First-principles data

crystal, space group, case, theory, formation energy [eV/atom], measured
lanthanum nickel gallium germanide (LaNiGaGe2), I4mm, -, r²SCAN, -0.67, -
β-tantalum oxide nitride, -, -, r²SCAN, -2.18, -
Na2GeS3, C2/m, -, r²SCAN, -0.85, -
ThRuIn intermetallic, Pnma, -, r²SCAN, -0.55, -
SrBiO2Cl, Cmcm, -, r2SCAN+rVV10, -2.30, -
gallium rhodium chloride (GaRhCl6), C2/c, -, r²SCAN, -1.08, -
yttrium niobium oxide (YNb3O3), Pm-3m, -, r²SCAN, -1.84, -
LiSiBO4, R3, -, r²SCAN, -2.74, -
K2NiF4-type rubidium tetrafluorozincate, -, -, r²SCAN, -2.86, -
strontium magnesium fluoride (Sr2MgF6), C2/c, -, r²SCAN, -4.01, -
SrCu, P63/mmc, -, r2SCAN+rVV10, -0.05, -
ThNTe, P4/nmm, -, r2SCAN+rVV10, -1.60, -
AcIrGaSn2 intermetallic, P4/nmm, no spin, r²SCAN, -0.52, -
rock salt yttrium(III) nitride, Fm-3m, -, r2SCAN+rVV10, -2.04, "formation enthalpy = -71.5 kcal/mol (fcc, 298 K)"
thallium cadmium hafnium fluoride (TlCdHfF7), Cmcm, -, r²SCAN, -3.21, -
ordered Ni3SnGe0.5Si0.5, P-6m2, -, r²SCAN, -0.30, -
yttrium magnesium nickel hydride (Y4MgNi4H), Imm2, no spin, r²SCAN, -0.36, -
ThTeBr2, Cmc21, -, r2SCAN+rVV10, -1.73, -
sodium yttrium chloride (NaYCl4), P2/c, -, r2SCAN+rVV10, -2.51, -
RuP, Pnma, -, PBE, -0.57, -
cubic perovskite caesium magnesium chloride, -, -, r2SCAN+rVV10, -2.34, -
thorium hafnium antimonide (ThHf3Sb), Cmcm, -, r2SCAN+rVV10, -0.40, -
ScAlTeO6, P312, -, LDA, -2.64, -
TiO(SeO4), P4/n, -, r2SCAN+rVV10, -1.76, -